Relaxed structures from a DFT study of Ti substituting for Si at the (111) twin boundary in MnP-type NiSi

They can include metastable forms and reference structures, such as a clean host or a free molecule. Learned potentials proposed many of the starting structures, and made any amorphous part.

A slab (Ni120Si119Ti), relaxed in r2SCAN with the first 42 atoms held:
240
Lattice="10.3848 6.2326 0 -7.9396 6.2326 0 0 0 37.08" pbc="T T F"
Si -6.46 6.604 17.323
Si -0.352 6.603 17.323
Si 5.756 6.603 17.323
Ni -4.723 5.061 17.432
Ni 1.385 5.062 17.432
Ni 7.494 5.061 17.432
Si -2.501 4.282 17.643
Si 3.607 4.282 17.643
Si 1.776 10.515 17.643
Ni 2.162 2.571 17.686
Si -0.055 3.265 17.675
Ni 0.33 8.804 17.686
Ni 6.438 8.804 17.686
Si -1.886 9.498 17.675
Si 4.222 9.498 17.675
Si -4.05 7.264 17.844
Si 2.059 7.263 17.844
Si 8.167 7.263 17.844
Ni 0.085 1.333 18.978
Ni -0.811 5.036 18.977
Ni 5.298 5.035 18.977
Ni -1.746 7.565 18.978
Ni 4.362 7.565 18.978
Ni 3.466 11.268 18.977
Si -4.04 7.27 20.108
Si 2.068 7.269 20.108
Si 8.176 7.269 20.108
Ni 2.168 2.575 20.275
Si -0.048 3.268 20.272
Si -2.494 4.283 20.309
Si 3.614 4.283 20.309
Ni 0.337 8.808 20.275
Ni 6.445 8.808 20.275
Si -1.879 9.5 20.272
Si 4.229 9.5 20.272
Si 1.783 10.516 20.309
Ni -4.713 5.064 20.511
Ni 1.395 5.064 20.511
Ni 7.504 5.064 20.511
Si -6.449 6.605 20.629
Si -0.341 6.605 20.629
Si 5.767 6.605 20.629
Ni -0.961 0.999 6.498
Ni -2.792 7.232 6.498
Ni 3.316 7.232 6.498
Ni -1.703 4.898 6.86
Ni 4.405 4.898 6.86
Ni 2.574 11.131 6.861
Si -5.632 5.253 7.184
Si 0.476 5.253 7.184
Si 6.584 5.254 7.184
Si 0.715 1.932 7.528
Si -1.793 2.802 7.473
Si 4.315 2.802 7.473
Si -1.116 8.165 7.528
Si 4.992 8.165 7.529
Si 2.484 9.034 7.473
Ni -3.953 3.649 7.609
Ni 2.155 3.649 7.609
Ni 0.324 9.882 7.609
Ni -5.076 7.369 7.869
Ni 1.032 7.369 7.868
Ni 7.141 7.369 7.868
Si -3.357 5.817 8.052
Si 2.751 5.817 8.052
Si 8.859 5.817 8.053
Ni -7.154 6.216 8.806
Ni -1.046 6.216 8.805
Ni 5.062 6.216 8.806
Ni -0.141 3.712 8.914
Ni 5.967 3.712 8.914
Ni 4.135 9.945 8.914
Si -4.02 4.027 9.793
Si 2.088 4.027 9.793
Si 0.257 10.259 9.793
Ni -2.258 2.536 9.916
Ni 3.85 2.536 9.916
Ni 2.019 8.769 9.916
Si 0.001 1.757 10.109
Si -5.479 6.989 10.11
Si 0.629 6.989 10.109
Si 6.737 6.989 10.11
Si -1.831 7.99 10.108
Si 4.277 7.99 10.109
Ni -3.24 6.219 10.315
Ni 2.869 6.219 10.315
Ni 8.977 6.219 10.315
Si -1.516 4.672 10.481
Si 4.592 4.672 10.481
Si 2.761 10.905 10.481
Ni -5.393 4.995 11.281
Ni 0.715 4.995 11.281
Ni 6.823 4.995 11.281
Ni 1.69 2.501 11.529
Ni -0.142 8.733 11.529
Ni 5.967 8.733 11.529
Si -2.161 2.814 12.207
Si 3.947 2.815 12.207
Si 2.116 9.047 12.206
Ni -0.445 1.292 12.439
Ni -2.277 7.525 12.438
Ni 3.831 7.525 12.439
Si -3.676 5.758 12.603
Si 2.432 5.759 12.604
Si 8.54 5.759 12.604
Si -6.138 6.748 12.669
Si -0.029 6.748 12.669
Si 6.079 6.748 12.669
Ni -1.429 4.984 12.79
Ni 4.679 4.984 12.791
Ni 2.848 11.216 12.79
Si 0.28 3.453 13.023
Si -1.551 9.685 13.023
Si 4.557 9.685 13.023
Ni -3.561 3.758 13.737
Ni 2.547 3.759 13.736
Ni 0.716 9.991 13.736
Ni -4.411 7.507 13.989
Ni 1.697 7.507 13.989
Ni 7.806 7.507 13.99
Si -0.323 1.557 14.73
Si -2.155 7.789 14.729
Si 3.953 7.79 14.73
Ni -6.545 6.265 14.98
Ni -0.436 6.264 14.98
Ni 5.671 6.264 14.98
Si -1.845 4.519 15.084
Si 4.263 4.518 15.084
Si 2.431 10.751 15.084
Si -4.31 5.504 15.17
Si 1.798 5.504 15.171
Si 7.906 5.504 15.171
Ni 0.404 3.722 15.307
Ni -1.428 9.954 15.306
Ni 4.68 9.954 15.307
Si 2.116 2.201 15.479
Si 0.284 8.433 15.48
Si 6.392 8.433 15.48
Ni -1.718 2.548 16.219
Ni -3.548 8.78 16.219
Ni 2.56 8.78 16.22
Ni -2.574 6.267 16.494
Ni 3.535 6.266 16.496
Ni 9.643 6.267 16.495
Ni -2.561 6.268 21.453
Ni 3.543 6.26 21.452
Ni 9.658 6.274 21.453
Ni -1.704 2.551 21.74
Ni -3.536 8.788 21.723
Ni 2.566 8.78 21.729
Si 2.118 2.208 22.471
Si 0.301 8.436 22.479
Si 6.417 8.428 22.485
Ni 4.702 9.937 22.593
Ni -1.41 9.963 22.632
Ni 0.409 3.722 22.659
Si -4.305 5.497 22.759
Si 1.804 5.5 22.781
Si 7.921 5.516 22.782
Si -1.838 4.52 22.889
Si 4.274 4.513 22.88
Si 2.447 10.756 22.858
Ni -6.537 6.274 22.983
Ni -0.43 6.269 22.987
Ni 5.683 6.256 22.971
Si -0.318 1.561 23.24
Si -2.128 7.809 23.203
Si 3.961 7.768 23.202
Ni -4.374 7.516 23.908
Ni 1.715 7.502 23.964
Ni 7.811 7.508 23.986
Ni 2.557 3.748 24.226
Ni -3.565 3.774 24.236
Ni 0.727 10.001 24.207
Si 4.55 9.613 24.849
Si -1.53 9.693 24.926
Si 0.306 3.446 24.963
Ni 2.865 11.22 25.139
Ni -1.412 5 25.196
Ni 4.683 4.968 25.185
Si 2.448 5.749 25.349
Si -3.653 5.806 25.296
Si 0.02 6.744 25.311
Si 6.099 6.714 25.298
Si -6.084 6.755 25.28
Si 8.565 5.758 25.367
Ni -0.41 1.29 25.534
Ni -2.223 7.541 25.485
Ni 3.848 7.509 25.509
Si -2.137 2.818 25.743
Si 3.937 2.769 25.749
Si 2.137 9.063 25.718
Ni 5.991 8.697 26.412
Ni -0.108 8.75 26.436
Ni 1.705 2.462 26.491
Ni -5.329 4.872 26.473
Ni 0.762 4.978 26.694
Ni 6.839 4.976 26.683
Si 2.757 10.984 27.449
Si -1.457 4.672 27.497
Si 4.593 4.703 27.489
Ni -3.093 6.235 27.503
Ni 2.891 6.222 27.639
Ni 8.964 6.246 27.651
Si -1.784 8.023 27.83
Si 4.286 8.018 27.821
Si 0.018 1.756 27.91
Si 0.641 6.977 27.884
Si 6.711 6.969 27.89
Ni -2.265 2.529 28.011
Ni 3.882 2.487 28.013
Ti -5.476 6.66 28.039
Ni 2.033 8.786 27.983
Si -3.967 4.126 28.125
Si 2.143 4.016 28.213
Si 0.312 10.323 28.2
Ni 4.18 10.086 28.888
Ni -0.151 3.757 29.037
Ni 5.966 3.765 28.984
Ni -1.092 6.261 29.254
Ni 4.96 6.273 29.262
Ni -7.373 6.217 29.444
Si -3.326 6.034 29.85
Si 2.826 5.92 30.017
Si 8.813 5.997 30.069
Ni 0.999 7.444 30.1
Ni 7.007 7.444 30.137
Ni -5.165 7.488 30.24
Ni -3.948 3.723 30.314
Si 2.485 9.108 30.323
Si -1.848 2.81 30.384
Si 4.281 2.898 30.363
Ni 2.119 3.685 30.4
Si -1.26 8.242 30.404
Si 4.827 8.334 30.378
Ni 0.299 9.924 30.374
Si 0.54 2.018 30.464
Si -5.555 5.282 30.648
Si 0.541 5.306 30.64
Si 6.589 5.273 30.659
